Calculated properties

PET-MAD-S 1.6 (machine-learned potential) gives Mg5ZnSe3Te3 (P3m1) (+1.5% biaxial strain in the (11-20) plane, other dimensions held) a strain energy per atom of 3.891 meV per atom and a ⟨σ∥⟩ (tension positive) of 1.385 GPa.

r²SCAN gives ScVIr6 (P4/mmm) (+2.25% shear strain between [100] and [001]) a mean distance to the closest neighbouring atom of 2.671 Å, a minimum first-shell coordination distance d_min of Sc of 2.747 Å and a distance from Sc to its farthest first-shell neighbor of 2.811 Å.

GGA-PBEsol predicts that rhombohedral Al4Ni2Pt (R-3m) has an average volume per atom of 15 Å³ per atom.

LDA predicts that tetragonal GeSe2 (I-42d) (remark: doubtful: it relaxed to a cell whose proportions differ from the given one's by over 8%) has a calculated band-gap energy of 1.2 eV. Experiment gives GeSe2 (amorphous) an optical gap of 2.2 eV (optical absorption).

r²SCAN gives orthorhombic CoRh3Sc2Sn2 (Fmmm) (uniaxial [100] strain of +3%) a distance from Rh to its farthest first-shell neighbor of 3.003 Å and a mean strain normal to the load axis of -1.052 %.

GGA-PBEsol gives Y2SiMoO8 (I-4) a ΔHf of -3.0 eV atom⁻¹.

EAM (force field) predicts that Co4Fe5Ni (P2/m) (remark: doubtful) has a lowest zone-center optical phonon frequency (negative if imaginary) of 46.96 1/cm.

r2SCAN+rVV10 predicts that tetragonal Cu4PtTi5 (P4/mmm) has a ΔHf of -0.2 eV atom⁻¹.

mBJ predicts that rhombohedral ordered Si0.2Ge0.8 (R-3m) (remark: doubtful) has an effective mass of electrons of 0.10 m0.

SevenNet-l3i5 (machine-learned potential) predicts that Mn4Fe3Ni (P-4m2) has a B0 of 263 GPa.

r²SCAN predicts that rhombohedral As7B3Ga4 (R3m) (biaxial ε∥ = -1%, (0001) plane) has an average volume per atom of 19 Å³ per atom.

CAM-B3LYP gives trigonal CHo2N2O2 (P-3m1) (at p = 5 GPa) a highest spin magnetic moment among all atomic sites of 3.933 Bohr magnetons.

GGA-PBEsol predicts that tetragonal BLiSe2 (I-42d) has an average volume per atom of 18 Å³ per atom.

HSE gives trigonal Cd3Mg3SSe5 (P3m1) a calculated minimum direct energy gap of 2.066 eV.

r²SCAN gives rhombohedral ordered Cd0.4Zn0.6Se0.6Te0.4 (R3m) an effective mass of electrons of 0.10 m0.

evGW0@r2SCAN gives Ba2GeF8 (C2/m) a calculated band-gap energy of 9.9 eV.